Ca4RhAg3 (space group R-3m), (10-10) surface, 7.3 Å film by HSE06 -> theoretical band-gap energy 0.00 eV
YRu2Ga2B (space group P4/mmm), Au substituting for Ru, 1/8 substitution by r2SCAN -> substitution energy E_sub 1.88 eV
NaAgGaBO4 (space group I-4) by PBEsol -> m_e* 0.35 m0
FePtPdNi (space group I-4m2), (100) surface, 7.6 Å film by PBEsol -> average nearest-neighbor distance 2.549 Å, film thickness (nucleus to nucleus) 5.803 Å, closest atom–atom distance 2.530 Å
FeCo5Ga4 (space group P4/mmm) by PBEsol (remark: without LO-TO splitting) -> highest Γ-point phonon frequency 287 cm-1
Co2Ni2GeSi3 (space group Fmm2), (110) surface, 4.4-Å-thick slab by HISS (remark: doubtful) -> spin polarization ratio near the Fermi energy 11.47 %
Na2MnSiO4 (sodium manganese silicate) (space group Pc) by HSE06 -> theoretical widest DOS gap near the Fermi level E_F 3.522 eV, theoretical energy separation between the highest filled and lowest empty states 3.522 eV, highest spin moment of any atom 4.238 μ_B
Ti2NbMo3 (space group C2), Cr substituting for Mo (next to 6 Mo, 4 Nb and 4 Ti), 1/12 substitution by LDA -> D(E) averaged from about 0.4 eV below to about 0.4 eV above E_F 0.971 states/eV per atom
SrCuO2 (space group Cmcm), Y substituting for Sr, 1/8 substitution by r²SCAN+SOC -> D(E) averaged from about 0.4 eV below to about 0.4 eV above E_F 0.223 states/eV per atom
Sc2InAl2N5 (space group Imm2) by MACE-MPA-0 (machine-learned potential) (remark: without LO-TO splitting) -> highest Γ-point phonon frequency 636 cm-1
Nb3Pd (space group Cmmm), (010) surface, 8.7-Å-thick slab by HSE12s (remark: doubtful: it includes the strain energy of another functional's geometry) -> surface energy γ 2.29 J m-2
Sr2Pt3PdAl4 (space group P-4m2), neutral antisite Pt on the Al sublattice (site 1 of 3), 30-atom host supercell by r2SCAN -> mean outward NN displacement Δr around the defect 0.129 Å, largest displacement magnitude among host-lattice atoms 0.133 Å
Ruddlesden–Popper Sr3Ti2O7 (space group I4/mmm), Br substituting for O (site 2 of 3), 1/14 substitution by r2SCAN (remark: doubtful) -> total spin magnetic moment of the cell 0.254 μ_B, highest spin moment of any atom 0.094 μ_B
rhombohedral antimony (space group R-3m), substitutional Au dopant, 1/32 substitution by AM05 -> D(E) averaged from about 0.4 eV below to about 0.4 eV above E_F 0.309 states/eV per atom
Fe5PtPd3Ni (space group P4mm), (110) surface, 7.5-Å-thick slab by HSE06 -> vacuum work function 4.43 eV
Na2LiCoH6 (space group Fm-3m), (110) surface, 4.9-Å-thick slab by LDA -> ionization energy 4.09 eV
A15 Ti3Au, As substituting for Au, 1/8 substitution by r²SCAN+SOC -> substitution energy E_sub -0.68 eV
GdAuSn (space group P63mc), (10-10) surface, 12.1 Å film by HSE06 -> magnetic moment per atom 2.43 Bohr magnetons per atom
Pb3O4 (space group P42/mbc), Ge substituting for Pb (6-fold site), 1 in 12 by LDA -> theoretical widest DOS gap near the Fermi level E_F 1.016 eV, theoretical energy separation between the highest filled and lowest empty states 1.016 eV [expt.: undoped Pb3O4 (red lead, P42/mbc): band gap 2.25 eV]
Pd3Sn2S2 (space group I213), neutral antisite Sn on the S sublattice, 28-atom host supercell by MVS -> D(E) averaged from about 0.4 eV below to about 0.4 eV above E_F 0.332 states/eV per atom
Hf4C3N, (110) film, thickness ≈ 11 Å, indexed as {100} in the underlying cubic cell by rev-vdW-DF2 -> vacuum work function 3.77 eV
MoPd6Al (space group P4/mmm), neutral Mo vacancy, 32-atom cell, chemical potentials of the pure elements by PET-OMat-S (machine-learned potential) -> formation energy 0.37 eV
CaWO4 (calcium tungstate) (space group C2/c), Ta substituting for Ca, 1/4 substitution by SOGGA (remark: doubtful) -> total spin magnetic moment of the cell 0.001 μ_B, highest spin moment of any atom 0.000 μ_B
BeZnTe2, (010) film, ~8 Å thick ({11-20} of the parent hexagonal lattice), outermost Te replaced by S by r2SCAN -> E_vac − E_CBM 2.99 eV